Calculated properties

With DFT (r2SCAN), we obtain for RbIr₂As₂ (I4/mmm) an E_form of -0.55 eV per atom. With DFT (r2SCAN), we obtain for La2NICl2 (Ima2) an E_form of -2.32 eV per atom.